Computed values

La4Ru2Pd (Fdd2) | r2SCAN | electrons per atom (filled shells, Pd 4d): 9.3 | band centre from the Fermi level (filled shells, Pd 4d): -3.23 eV
Pd6Sn2Se (P-62m) | r2SCAN | plasma frequency: 4.15 eV | rms Fermi velocity: 6.46 ×10⁵ m/s | resistivity times mean free path: 19.2 ×10⁻¹⁶ Ω m² | lowest plasma frequency: 4.09 eV | highest plasma frequency: 4.26 eV | resistivity times mean free path along best axis: 17.4 ×10⁻¹⁶ Ω m²
Ca2ScAu4Ga3 (P-4m2) | r2SCAN | nearest neighbours (Au–Ga): 2.49 Å | nearest neighbours (Sc–Au): 2.73 Å | nearest neighbours (Ca–Ga): 3.28 Å
orthorhombic ScHfSi4 (Amm2, #38) | r2SCAN | bulk modulus: 111 GPa